When Y₂ZnIn (space group Fm-3m, No. 225) is calculated with PBEsol, the formation energy from the elements is -0.46 eV atom⁻¹. We ran HSE06 on a neutral oxygen vacancy (site 2 of 2) in Mg₂VO₃ (space group Immm, No. 71) (relative to the pure elements, supercell of 48 atoms) (remark: doubtful: it includes the strain energy of another functional's geometry) and found that its defect formation enthalpy ΔH_f is 6.23 eV. When the (110) surface of Ti4FeNi (space group P4/mmm) (8.4 Å film) is calculated with HSE06, the workfunction is 4.04 eV. We ran mTASK on the (010) surface of Na2PtS2 (space group Immm) (13.2 Å film) and found that its ionization potential is 4.70 eV. When a (010)-oriented film of ScBiS₂ (thickness ≈ 7 Å, indexed as {11-20} in the underlying hexagonal cell, Y substituted for the outermost Sc) is calculated with vdW-DF-cx (remark: doubtful), the workfunction is 3.29 eV. When sodium at the indium position (6-fold site) in In₃Se₄ (space group R-3m, No. 166) (on 1 of 12 sublattice sites) is calculated with rVV10, the average DOS within approximately ±0.4 eV of the Fermi level is 0.128 states/eV per atom. When a neutral zinc-on-gallium antisite (site 2 of 2) in Mg₅ZnGa₄ (space group P4/mmm, No. 123) (relative to the pure elements, supercell of 40 atoms) is calculated with PBEsol, the defect formation enthalpy ΔH_f is 0.14 eV. We ran PET-OMAD-S (machine-learned potential) on a neutral In-on-Sn antisite in Rh6In3B2Sn2 (space group P-62m) (26-atom cell, from the pure elements) and found that its defect formation enthalpy ΔH_f is 0.41 eV. When a (100)-oriented surface of SnTe₅ (space group P2/m, No. 10) (thickness t = 11.0 Å) is calculated with r2SCAN, the mean nearest-neighbour (NN) spacing is 2.967 angstrom, the film thickness t from the outermost nuclear positions is 9.042 angstrom and the closest atom–atom distance is 2.864 angstrom. We ran LDA on PdPt₂NiS₈ (space group C2/m, No. 12) (remark: doubtful: the gap is so narrow that the bands may be crossed or inverted) and found that its calculated energy band gap is 0.09 eV. We ran PBEsol on Sc2RhGa8 (space group Cmmm) and found that its average DOS within approximately ±0.4 eV of the Fermi level is 0.330 states/eV per atom. We ran HISS on a (10-10)-oriented surface of Pd₂NiAu (space group R-3m, No. 166) (thickness t = 5.6 Å) and found that its magnetization M is 0.46 μ_B/atom.